First-principles data

When Cu₃NbTe₂Se₂ (space group #35) is calculated with r²SCAN+rVV10, the field gradient Vzz (Se) is -8.73 ×10²¹ V/m² and the field gradient's asymmetry (Se) is 0.01.

We ran r²SCAN on FeNi₂Rh₉ (space group #123) and found that its field gradient Vzz (Fe) is -0.78 ×10²¹ V/m², its field gradient's asymmetry (Fe) is 0.00, its field gradient Vzz (Ni) is -0.06 ×10²¹ V/m², its field gradient's asymmetry (Ni) is 0.00, its quadrupole coupling size (Ni) is 0.224 MHz and its highest NQR line (Ni) is 0.112 MHz.

When Ta₂NiRh₅ (space group #55) is calculated with r²SCAN, the field gradient Vzz (Ta) is -0.99 ×10²¹ V/m², the field gradient's asymmetry (Ta) is 0.37, the quadrupole coupling size (Ta) is 76.0 MHz, the highest NQR line (Ta) is 16.1 MHz, the field gradient Vzz (Ni) is 0.48 ×10²¹ V/m² and the field gradient's asymmetry (Ni) is 0.62.

When Fe₄GaGe₃ (space group #146) is calculated with r²SCAN, the field gradient Vzz (Ga) is -6.22 ×10²¹ V/m², the field gradient's asymmetry (Ga) is 0.00, the quadrupole coupling size (Ga) is 25.7 MHz, the highest NQR line (Ga) is 12.9 MHz, the field gradient Vzz (Ge) is -7.88 ×10²¹ V/m² and the field gradient's asymmetry (Ge) is 0.13.

When BaNi2P2 (space group Fddd) is calculated with r²SCAN, the field gradient Vzz (Ba) is -1.37 ×10²¹ V/m², the field gradient's asymmetry (Ba) is 0.61, the quadrupole coupling size (Ba) is 7.80 MHz, the highest NQR line (Ba) is 4.13 MHz, the field gradient Vzz (Ni) is 0.65 ×10²¹ V/m² and the field gradient's asymmetry (Ni) is 0.34.

We ran r²SCAN+rVV10 on C₁₀H₁₄Cl₂MnN₂O₂ (space group #2) and found that its field gradient Vzz (N) is -7.34 ×10²¹ V/m², its field gradient's asymmetry (N) is 0.19, its quadrupole coupling size (N) is 3.63 MHz, its highest NQR line (N) is 2.89 MHz, its field gradient Vzz (Mn) is -4.83 ×10²¹ V/m² and its field gradient's asymmetry (Mn) is 0.59.

We ran r²SCAN on Ca3YSn12 (space group P4/mmm) and found that its field gradient Vzz (Y) is -1.03 ×10²¹ V/m² and its field gradient's asymmetry (Y) is 0.00.

When CaPtP2O7 (space group Imma) is calculated with r²SCAN, the field gradient Vzz (Ca) is -4.29 ×10²¹ V/m², the field gradient's asymmetry (Ca) is 0.13, the quadrupole coupling size (Ca) is 4.23 MHz, the highest NQR line (Ca) is 0.905 MHz, the field gradient Vzz (P) is 4.89 ×10²¹ V/m² and the field gradient's asymmetry (P) is 0.72.

When Ba₄RhCu (space group #10) is calculated with r²SCAN+rVV10, the field gradient Vzz (Rh) is -2.56 ×10²¹ V/m², the field gradient's asymmetry (Rh) is 0.98, the field gradient Vzz (Cu) is -1.87 ×10²¹ V/m², the field gradient's asymmetry (Cu) is 0.70, the quadrupole coupling size (Cu) is 9.96 MHz and the highest NQR line (Cu) is 5.37 MHz.

When SrHAt (space group #129) is calculated with r²SCAN+rVV10, the field gradient Vzz (Sr) is 3.57 ×10²¹ V/m², the field gradient's asymmetry (Sr) is 0.00, the quadrupole coupling size (Sr) is 26.3 MHz, the highest NQR line (Sr) is 4.38 MHz, the field gradient Vzz (H) is -0.066 ×10²¹ V/m² and the field gradient's asymmetry (H) is 0.00.

When C₁₉H₁₁Cl₂F₃N₄O (space group #9) is calculated with r²SCAN+rVV10, the field gradient Vzz (O) is -15.0 ×10²¹ V/m², the field gradient's asymmetry (O) is 0.10, the quadrupole coupling size (O) is 9.32 MHz and the highest NQR line (O) is 2.79 MHz.

When Mn4Ta2O9 (space group P-3c1) is calculated with r²SCAN+U, the field gradient Vzz (Ta) is 14.0 ×10²¹ V/m², the field gradient's asymmetry (Ta) is 0.00, the quadrupole coupling size (Ta) is 1076 MHz and the highest NQR line (Ta) is 231 MHz.

When Y₅Nb₂O₁₂ (space group #12) is calculated with r²SCAN, the field gradient Vzz (Nb) is -6.46 ×10²¹ V/m², the field gradient's asymmetry (Nb) is 0.23, the quadrupole coupling size (Nb) is 50.0 MHz and the highest NQR line (Nb) is 8.30 MHz.

We ran r²SCAN+rVV10 on Y₈AsTe₃S₃ (space group #166) and found that its field gradient Vzz (As) is -1.38 ×10²¹ V/m², its field gradient's asymmetry (As) is 0.00, its quadrupole coupling size (As) is 10.4 MHz, its highest NQR line (As) is 5.18 MHz, its field gradient Vzz (Te) is -6.51 ×10²¹ V/m² and its field gradient's asymmetry (Te) is 0.51.

We ran r²SCAN+rVV10 on NaMn(SCN)₃·3H₂O (space group #147) and found that its field gradient Vzz (O) is -14.9 ×10²¹ V/m², its field gradient's asymmetry (O) is 0.77, its quadrupole coupling size (O) is 9.23 MHz, its highest NQR line (O) is 2.53 MHz, its field gradient Vzz (N) is -3.23 ×10²¹ V/m² and its field gradient's asymmetry (N) is 0.22.

When La2IrInC (space group P4/mmm) is calculated with r²SCAN, the field gradient Vzz (La) is -21.8 ×10²¹ V/m², the field gradient's asymmetry (La) is 0.47, the quadrupole coupling size (La) is 109 MHz, the highest NQR line (La) is 22.7 MHz, the field gradient Vzz (In) is -3.30 ×10²¹ V/m² and the field gradient's asymmetry (In) is 0.00.